DFT results

Formula  Space group  Case  Method  Remark  Result
1T-PtSe<sub>2</sub>  P-3m1  +2.25% shear deformation between [1-100] and [11-20]  LAK  -  DOS within ~0.2 eV of E<sub>F</sub> 0.099 states/eV per atom
cubic Mn<sub>2</sub>WNb  Fm-3m  -  mBEEF  -  DOS within ~0.2 eV of E<sub>F</sub> 0.561 states/eV per atom; average Fermi velocity 4.209 10⁵ m/s
monoclinic W<sub>2</sub>ZrSeS<sub>5</sub>  Cm  with the lattice vectors of ZrHf<sub>2</sub>SeS<sub>5</sub>  OFR2  -  DOS within ~0.2 eV of E<sub>F</sub> 0.747 states/eV per atom
monoclinic Ga<sub>2</sub>In<sub>2</sub>Se<sub>3</sub>Te<sub>3</sub>  P2/m  -  r2SCAN+D4  -  DOS within ~0.2 eV of E<sub>F</sub> 0.321 states/eV per atom
orthorhombic NiPd<sub>3</sub>Co<sub>4</sub>  Immm  -  PBEsol  -  DOS within ~0.2 eV of E<sub>F</sub> 1.050 states/eV per atom; spin polarisation near the Fermi level -75.52 %; maximum local spin moment 1.859 Bohr magnetons
monoclinic AuSi<sub>4</sub>Sb<sub>2</sub>  C2/m  +2% (001) biaxial strain  r2SCAN  -  DOS within ~0.2 eV of E<sub>F</sub> 0.345 states/eV per atom; energy difference ΔE with respect to the unstrained lattice 7.881 meV atom⁻¹; mean in-plane stress σ<sub>∥</sub> (positive = tensile) 2.745 GPa
cubic RuMo<sub>7</sub>  Im-3m  with the lattice vectors of V<sub>7</sub>Ru  r2SCAN  -  DOS within ~0.2 eV of E<sub>F</sub> 0.860 states/eV per atom; G<sub>VRH</sub> 177.6 GPa; Young's modulus (Voigt–Reuss–Hill average) 477.1 GPa; elastic stiffness constant C<sub>11</sub> 736.3 GPa; elastic stiffness constant C<sub>12</sub> 392.5 GPa; elastic stiffness constant C<sub>44</sub> 181.5 GPa
tetragonal PtRu<sub>2</sub>Lu<sub>3</sub>  P4/mmm  -  WC  -  DOS within ~0.2 eV of E<sub>F</sub> 0.453 states/eV per atom
CsCl-type AlPd  -  +1.6% (001) biaxial strain  LAK  -  DOS within ~0.2 eV of E<sub>F</sub> 0.313 states/eV per atom; average Fermi velocity 10.72 10⁵ m/s
trigonal GaIrSrO<sub>6</sub>  P312  -  PBEsol  doubtful: the average over energy may be far from the value at the Fermi level itself, and can even change the other way  DOS within ~0.2 eV of E<sub>F</sub> 0.693 states/eV per atom
orthorhombic ReCoS<sub>4</sub>  Cmmm  -  PBEsol  -  DOS within ~0.2 eV of E<sub>F</sub> 0.878 states/eV per atom
rhombohedral Ti<sub>3</sub>S<sub>5</sub>Se  R3  -  TPSS  -  DOS within ~0.2 eV of E<sub>F</sub> 0.144 states/eV per atom
orthorhombic Pt<sub>3</sub>Pd<sub>3</sub>W<sub>2</sub>  C222  -  MGGAC  -  DOS within ~0.2 eV of E<sub>F</sub> 0.619 states/eV per atom
trigonal W<sub>2</sub>NiCoP<sub>4</sub>  P-3m1  +1.5% shear deformation between [0001] and [1-100]  PBEsol  -  DOS within ~0.2 eV of E<sub>F</sub> 0.317 states/eV per atom; energy difference ΔE with respect to the unstrained lattice 1.585 meV atom⁻¹; τ<sub>shear</sub> 2.607 GPa
orthorhombic Cu<sub>2</sub>PbO<sub>3</sub>  Cmmm  with the lattice vectors of CaCu<sub>2</sub>O<sub>3</sub>  r2SCAN  -  DOS within ~0.2 eV of E<sub>F</sub> 0.333 states/eV per atom
rhombohedral Zr<sub>5</sub>Si<sub>4</sub>  R-3m  +1.5% (0001) biaxial strain  r2SCAN  -  DOS within ~0.2 eV of E<sub>F</sub> 0.342 states/eV per atom; mean in-plane stress σ<sub>∥</sub> (positive = tensile) 1.548 GPa